Computed values

[revTPSS] MgCd (space group Pmma): enthalpy of formation = -0.10 eV per atom; vs observed: formation enthalpy -16.3 kJ/mol for MgCd (B19)
[r2SCAN] cubic AlSI (space group #198): enthalpy of formation = -0.99 eV per atom
[r2SCAN] orthorhombic zirconium(IV) oxide (ZrO2) (space group #61): enthalpy of formation = -3.68 eV per atom; vs observed: ZrO2 (baddeleyite, P21/c): formation enthalpy -1100.6 kJ/mol
[r2SCAN] triclinic Ca2Se7O16 (space group #1): enthalpy of formation = -1.21 eV per atom